Computed values

Cl adlayer on the Mo(110) surface, in-plane cell area 1.12 nm²; rev-vdW-DF2; work function (10.7 per nm²): 4.54 eV; mean Bader charge per adsorbate (10.7 per nm²): -0.54 e; work function (11.6 per nm²): 4.81 eV; mean Bader charge per adsorbate (11.6 per nm²): -0.51 e; work function (12.5 per nm²): 5.52 eV; mean Bader charge per adsorbate (12.5 per nm²): -0.49 e
Au (space group Fm-3m), free-standing 0.47 nm diameter [111] nanowire, 7 atoms per repeat; RPBE on rescaled r2SCAN geometries (remark: this method missed its lab check on elements' work functions); work function: 5.22 eV
NH adlayer on Si-terminated TaSi₂(101̄2), in-plane cell area 1.53 nm²; rev-vdW-DF2 (remark: the surface itself rearranges); work function (2.0 per nm²): 4.39 eV; mean Bader charge per adsorbate (2.0 per nm²): -1.28 e; work function (3.9 per nm²): 3.84 eV; mean Bader charge per adsorbate (3.9 per nm²): -1.31 e; work function (5.9 per nm²): 3.63 eV; mean Bader charge per adsorbate (5.9 per nm²): -1.40 e
adlayer of dmap on Ni-terminated δ-Ni2Si(100) (axes b < a < c), 1.05 nm² cell, dmap: 1-dimethylamino-2-propoxide; rev-vdW-DF2 (remark: a forced packing, past saturation); work function (4.8 per nm²): 3.71 eV; mean Bader charge per adsorbate (4.8 per nm²): -0.66 e
CoAl (space group Pm-3m), free-standing 1.22 nm thick (111) film, 15 atomic layers, both faces Al-terminated; r2SCAN on rescaled PBEsol geometries (remark: this method missed its lab check on elements' work functions); work function: 4.69 eV
adlayer of SiH₃ on the Si-terminated (111) surface of C54 TiSi₂, in-plane cell area 1.36 nm²; rev-vdW-DF2 (remark: lies above a mixture of thinner and denser layers in rev-vdW-DF2); work function (5.9 per nm²): 4.52 eV; mean Bader charge per adsorbate (5.9 per nm²): -0.14 e
Ta (space group #229), freestanding [111]-oriented nanowire, 0.49 nm in diameter,, 3 atoms per unit cell; DFT-r2SCAN (remark: this method missed its lab check on elements' work functions; magnetic here, unlike the bulk, perhaps spuriously); work function: 4.03 eV
Ir (space group #225), free-standing (100) slab, 1.16 nm thick,, 6 layers of atoms, upper face decorated with ordered oxygen adatoms at an areal density of 6.7 nm⁻²; DFT-r2SCAN (remark: this method missed its lab check on elements' work functions); work function (mean of the top and bottom faces): 5.99 eV
CH₃ adsorbed on Al/Ni-terminated NiAl(110), in-plane cell area 0.94 nm²; rev-vdW-DF2; work function (9.6 per nm²): 4.11 eV; mean Bader charge per adsorbate (9.6 per nm²): -0.58 e; work function (10.7 per nm²): 4.25 eV; mean Bader charge per adsorbate (10.7 per nm²): -0.58 e
pseudomorphic W on Zr(0001), 1 monolayer; r2SCAN+rVV10 (remark: the slab's magnetism may be an artefact); work function: 4.76 eV; shortest distance from the first layer to substrate Zr: 2.64 Å; magnitude of the top layer's Hirshfeld spin moment per atom: 0.01 μB; top layer's d-band centre relative to the Fermi level: 0.65 eV
NbSi₂ (space group #180), freestanding [0001]-oriented nanowire, 0.65 nm in diameter,, 15 atoms per unit cell, composition Nb₅Si₁₀; PBEsol on rescaled r2SCAN geometries (remark: this method missed its lab check on elements' work functions; partly reconstructed from the ideal cut); work function: 4.53 eV
clean Cu(110) surface, A = 1.08 nm² per cell; r2SCAN+rVV10; work function: 4.54 eV
an adlayer of NH on Si-terminated tetragonal MoSi2(112), 1.24 nm² cell; rev-vdW-DF2 (remark: the surface itself rearranges; at best metastable in rev-vdW-DF2; a forced packing, past saturation); work function (17.7 per nm²): 4.03 eV; mean Bader charge per adsorbate (17.7 per nm²): -1.44 e; work function (19.4 per nm²): 3.33 eV; mean Bader charge per adsorbate (19.4 per nm²): -1.45 e
CHC adsorbed on Al/Ru-terminated RuAl(110), in-plane cell area 1.01 nm²; rev-vdW-DF2 (remark: at best metastable in rev-vdW-DF2; a forced packing, past saturation); work function (8.9 per nm²): 3.54 eV; mean Bader charge per adsorbate (8.9 per nm²): -0.75 e
AlF adsorbed on Al/Rh-terminated RhAl(110), in-plane cell area 1.01 nm²; rev-vdW-DF2 (remark: the surface itself rearranges; at best metastable in rev-vdW-DF2); work function (13.8 per nm²): 4.82 eV
TaN (space group #187), freestanding [0001]-oriented nanowire, 0.87 nm in diameter,, 16 atoms per unit cell, composition Ta₈N₈; RPBE on rescaled r2SCAN geometries (remark: this method missed its lab check on elements' work functions); work function: 4.17 eV
epitaxial Fe film lattice-matched in plane to the bare TaC(100) substrate, 2 atomic layers thick; r2SCAN+rVV10; work function: 3.80 eV; shortest distance from the first layer to substrate C: 1.92 Å; Bader charge per atom of the first layer: 0.03 e; magnitude of the top layer's Hirshfeld spin moment per atom: 3.21 μB; top layer's d-band centre relative to the Fermi level: -1.41 eV
NH adsorbed on Al/Ir-terminated IrAl(110), in-plane cell area 1.02 nm²; rev-vdW-DF2 (remark: the surface itself rearranges); work function (13.7 per nm²): 3.79 eV; mean Bader charge per adsorbate (13.7 per nm²): -1.17 e
O/Ru(0001) with 5.3 O atoms nm⁻² adsorbed on the originally clean surface, surface area of 0.76 nm² per cell; RPBE//r2SCAN+rVV10 (remark: r2SCAN+rVV10 missed its lab check on level shifts); work function: 5.20 eV; change in work function from the unmodified surface: 0.41 eV
Pt (space group Fm-3m), free-standing 0.73 nm diameter [111] nanowire, 19 atoms per repeat; r2SCAN on rescaled PBEsol geometries (remark: this method missed its lab check on elements' work functions); work function: 5.06 eV
Ag (space group Fm-3m), free-standing 1.85 nm thick (100) film, 9 atomic layers; DFT-r2SCAN (remark: this method missed its lab check on elements' work functions); work function: 4.20 eV
TaP (space group #109), freestanding [110]-oriented nanowire, 0.41 nm in diameter,, 4 atoms per unit cell, composition Ta₂P₂; RPBE on rescaled r2SCAN geometries (remark: this method missed its lab check on elements' work functions); work function: 4.45 eV
an adlayer of CO on Ni/Si-terminated NiSi(111), 1.16 nm² cell; rev-vdW-DF2; work function (0.9 per nm²): 5.08 eV; mean Bader charge per adsorbate (0.9 per nm²): -2.22 e; work function (3.5 per nm²): 5.30 eV; mean Bader charge per adsorbate (3.5 per nm²): -1.70 e; work function (5.2 per nm²): 5.24 eV; mean Bader charge per adsorbate (5.2 per nm²): -1.20 e
CHC adsorbed on Rh(211), in-plane cell area 1.07 nm²; rev-vdW-DF2; work function (0.9 per nm²): 5.00 eV; mean Bader charge per adsorbate (0.9 per nm²): -0.48 e; work function (2.8 per nm²): 4.73 eV; mean Bader charge per adsorbate (2.8 per nm²): -0.48 e; work function (3.7 per nm²): 4.57 eV; mean Bader charge per adsorbate (3.7 per nm²): -0.47 e